With r²SCAN, we obtain for ScZr3Ru4 [R-3m] a shortest Zr–Ru distance of 2.79 Å and a shortest Sc–Ru distance of 2.82 Å.

With r²SCAN, we obtain for ScAgAl2 [Pnma] a shortest Ag–Al distance of 2.58 Å, a nearest-neighbour Al–Al distance of 2.65 Å and a shortest Sc–Al distance of 2.91 Å.

With r²SCAN+U, we obtain for CrB2O4 [C2/c] a shortest B–O distance of 1.43 Å and a shortest Cr–O distance of 2.03 Å.

Calculations on Ti2VNi [P4/mmm] with r²SCAN yield a shortest Ti–Ni distance of 2.62 Å and a shortest Ti–V distance of 2.69 Å.